Simulation summary

the transition state of the gas-phase protolysis Al(CH3)3 + CH3OH → Al(CH3O)(CH3)2 + CH4, singlet path by ωB97X-D3(BJ) => Al-C distance (breaking bond) 2.14 Å, Al-C Mayer bond order (breaking bond) 0.66, H-O distance (breaking bond) 1.18 Å, H-O Mayer bond order (breaking bond) 0.49, Al-O distance (forming bond) 1.89 Å, Al-O Mayer bond order (forming bond) 0.59
non-crystalline In2O3, O atom (bonded to 4 In; 3.09 Å from the defect) at an O vacancy (charge +2; the missing O was bonded to 4 In; nearest metals In at 2.2 Å, In at 2.4 Å, In at 2.4 Å, In at 2.7 Å and In at 4.0 Å) by r2SCAN (remark: such values missed their lab check; a learned potential made the glass) => quadrupole coupling C_Q of ¹⁷O -1.67 MHz, field-gradient asymmetry η 0.86
free sheet of graphene, one impact of a neutral 35 eV Ar atom, normal incidence, impact parameters 1.10 and 1.11 Å to two top-layer C atoms, slab at 0 K, depth measured from the topmost host atom, positive inward by r²SCAN molecular dynamics (remark: one trajectory, not a mean) => gain in potential energy (at 62.1 fs) 18.08 eV, gain in potential energy (at 86.9 fs) 16.40 eV, gain in potential energy (at 110.3 fs) 14.48 eV, gain in potential energy (at 151 fs) 15.27 eV
Σ43 (335)[1-10] symmetric tilt grain boundary in fluorite NiSi2 by r2SCAN (remark: not checked against measurements) => grain boundary energy 0.865 J/m², excess volume per area 0.36 Å
AlMe2Cl adsorbed on fluorinated monoclinic HfO2(001), with 7.6 bridging F per nm², 0.95 intact molecules per nm² by ωB97M-V//r²SCAN+rVV10 (remark: not checked against measurements; one of several forms of this termination; the surface is metastable, as it has a lower form) => adsorption energy (against half a free [AlMe2Cl]2 molecule) -1.51 eV
solution-phase reaction CH3C(O)OOH + GeF(GeH3)3 → CH3COOH + GeF(GeH3)2(OGeH3) (solvent: water), 1 M undissociated species in pure water, implicit solvent only by DLPNO-CCSD(T)/CBS//B3LYP-D4 plus ωB97M-V/SMD solvation (remark: checked against only a few measurements) => Gibbs energy of reaction at 25 °C -372.5 kJ/mol
P in place of one Co atom 3.8 Å below the Si-terminated CoSi2(111) surface by r²SCAN+rVV10 on rescaled rev-vdW-DF2 geometries (remark: the same calculation in rev-vdW-DF2 missed its lab check on pure metals; the thin clean slab is slightly more stable with its upper planes slid) => substitution energy (P taken from gaseous PH3 minus 3/2 H2, Co returned to ferromagnetic solid Co) 1.20 eV
Ge-H bond cleavage in Ge(SiH3)(OH)2-H (a cluster model of SiGe) by F⁻ in aqueous solution, 3 additional explicit H₂O, etchant at 1 mol L⁻¹, alternative pathway (associative) rather than the lowest found by PBE0-D3(BJ)/SMD//B3LYP-D4 (remark: this method missed its lab check; ωB97M-V's barriers for Ge and SiGe are far above those from measured etch rates) => Gibbs energy barrier at 25 °C (largest rise from the reactants or any minimum reached first) 132.6 kJ/mol
amorphous In-Ga-Zn-O (In:Ga:Zn = 1:1:4), O atom (neighbours Ga at 1.81 Å (which has 4 O), Ga at 1.87 Å (4 O), Zn at 1.99 Å (4 O); 3.89 Å from the defect) at interstitial H (charge -1; as H on metal; nearest metals Zn at 1.6 Å, Zn at 1.7 Å, Zn at 2.9 Å, Ga at 3.2 Å and In at 3.5 Å) by r²SCAN ΔSCF (remark: not checked against measurements; a learned potential made the glass; usually not the lowest form at this charge; includes a lasting rearrangement of the glass; without the cell's charged background, about 0.2 eV higher per unit of positive charge) => core-level O 1s binding-energy shift (relative to its element's mean in the defect-free film) 0.82 eV
beta-Ga2O3, Cr substituting for Ga, charge +1, spin 1, on the Ga site with 6 O at a mean 2.00 Å, about Cs symmetry, nucleus: Ga with 4 O at 1.83 to 1.89 Å, 3.44 Å from the atom with the most spin, mean of 2 alike by HSE06 => quadrupole coupling eQVzz/h of ⁶⁹Ga 19.2 MHz, field-gradient asymmetry η 0.41, net spin on the atom (in its Voronoi cell) 0.001 electrons, net p spin on the atom (in its PAW sphere) 0.001 electrons
P/Cu(111) adlayer system with atomic P, cell cross-section 0.9 nm^2 by RPBE//rev-vdW-DF2 => mean formation energy per adsorbate (15.5 per nm², against PH3(g) and H2(g)) -0.05 eV
Si3Ge:As (P-4m2, [As] = 1.9×10²⁰ cm⁻³, 1.56% of Ge sites), periodically doped ordered alloy, neutral impurities, r2SCAN cell parameters from before doping, excluding SOC by TASK on r²SCAN geometries (remark: not checked against measurements) => dopant scattering potential for electrons (rms matrix element times cell volume, between states 0.40 Å⁻¹ apart and 0.20 eV from the band edge) 75 eV Å³
β-N4Si3 (P6_3/m), defect pair of C substituting for N and the O interstitial, charge 0, spin 1/2, on the N site with 3 Si at a mean 1.74 Å, about Cs symmetry, nucleus: Si with 3 N at 1.72 to 1.73 Å and 1 C at 1.89 Å, 2.54 Å from the atom with the most spin, mean of 2 alike by HSE06 (remark: the isotropic part lacks core polarization) => isotropic ²⁹Si hyperfine coupling a -113 MHz, axial ²⁹Si hyperfine coupling b (A∥ = a + 2b) -10.4 MHz
Ca-Nb co-doped wurtzite GaN with 16.7% Ca and 8.33% Nb on the cation sites, fully relaxed, single Ga36Ca8Nb4N48 SQS by r²SCAN+rVV10 => mean Bader charge of Ga 1.64 e, mean Bader charge of Ca 1.45 e, mean Bader charge of Nb 2.33 e, mean Bader charge of N -1.66 e
interstitial hydrogen in amorphous indium gallium oxide (In:Ga = 2:1), EF at the CBM, referenced to ½H2 by DD-PBE0 (remark: a learned potential made the glass; not checked against measurements) => standard deviation over sites of the formation energy (charge +1) 0.23 eV, standard deviation over sites of the formation energy (charge -1, counting only the hydride at -1) 0.32 eV
the reaction CC(C)O* → CCO* + C* on Mo(110) by harmonic transition-state theory on RPBE//rev-vdW-DF2 => log10 of the forward rate constant in s⁻¹ (200 °C) 9.8, log10 of the forward rate constant in s⁻¹ (300 °C) 10.6, log10 of the forward rate constant in s⁻¹ (400 °C) 11.2, log10 of the backward rate constant in s⁻¹ (300 °C, per site at unit coverages) 3.0
Al(CH3)ClF adsorbate on Al3Ti(110), Al-terminated by RPBE//rev-vdW-DF2 (remark: the same calculation in rev-vdW-DF2 missed its lab check on binding energies) => harmonic free energy of adsorption at 10 Pa (200 °C) 0.27 eV, harmonic free energy of adsorption at 10 Pa (300 °C) 0.53 eV, harmonic free energy of adsorption at 10 Pa (400 °C) 0.80 eV
one Na atom on free-standing graphene with a divacancy whose 4 rim atoms are replaced by N by r²SCAN+rVV10 (remark: this method missed its lab check) => binding energy (at its deepest site, against the free atom, positive if bound) 3.61 eV, energy relative to the free atom (at the transition state for passing through) -2.60 eV, energy relative to bulk Na (at its deepest site) -2.47 eV, energy relative to bulk Na (at the transition state for passing through) -1.46 eV, energy relative to an adatom on the pristine sheet (at its deepest site) -2.68 eV, energy relative to an adatom on the pristine sheet (at the transition state for passing through) -1.67 eV
organosilicate glass (SiCOH) with two methyl groups to three Si (modelled as Si27C18O45H54), reaction Si-O + CH3OH → Si-OCH3 + H-O of one molecule with one Si-O bond, at one 1.63 Å bond picked for a low transition state and for a low product, with the attacked Si bonded to 4 O, and the leaving O to 2 Si at an angle of 126° to the bond by PBE0-D3(BJ) on r²SCAN+rVV10 geometries (remark: barely checked against measurements; the glass is a bond-switching model; probably about 0.2 eV too low, to judge by coupled cluster on molecules) => transition-state energy (relative to the free gas and the empty glass) 0.80 eV, activation barrier (from the molecule's lowest state beside the bond) 1.30 eV
(101) surface of α-cristobalite SiO2 with 4.9 NH2 groups per nm², gain peak (mostly the N-C stretch of CH2 bonded to C and N) in the infrared difference spectrum (after less before, reacting groups only, field normal to the surface, 20 cm-1 line width) of the step N-H* + Hf(NEtMe)4 → N-Hf(NEtMe)3* + HNEtMe, supercell cross-section 1.6 nm² by r²SCAN+rVV10 (remark: not checked against measurements; one of several forms of this termination; the product may have lower forms) => infrared intensity gained (per cell, as that of one line of the same height) 37 km/mol
AlCpCl2 adsorbed on Al-terminated Al3Ta(110) by rev-vdW-DF2 (remark: this method missed its lab check on binding energies) => harmonic free energy of adsorption at 10 Pa (200 °C) -1.08 eV, harmonic free energy of adsorption at 10 Pa (300 °C) -0.80 eV, harmonic free energy of adsorption at 10 Pa (400 °C) -0.53 eV
the gas-phase reaction BiH2(CF3) → BiH2 + CF3 by PBE0-D3(BJ) => Bi-C distance to the leaving ligand in the reactant 2.310 Å, total Wiberg-Mayer bond order to the leaving ligand 0.85, relaxed force constant of the bond that breaks 168 N/m, Bader charge on the leaving ligand in the reactant -0.41 e, electronic dissociation energy to unrelaxed fragments 226 kJ/mol
gas-phase reaction Al(CH3CH(CH2)CH3)2(hfac) → AlH(CH3CH(CH2)CH3)(hfac) + CH3C(CH2)CH3, hfac: hexafluoroacetylacetonate by rev-vdW-DF2//PBE0-D3(BJ) (remark: the same calculation in ωB97M-V missed its lab check on main-group barriers) => activation enthalpy at 298 K (one step) 160.0 kJ/mol
SiFN(CH3)2 adsorbed on Si-terminated TaSi2(10-12) by RPBE//rev-vdW-DF2 (remark: the same calculation in rev-vdW-DF2 missed its lab check) => formation energy (against CH4(g), NH3(g), SiH4(g), HF(g) and H2(g)) 0.68 eV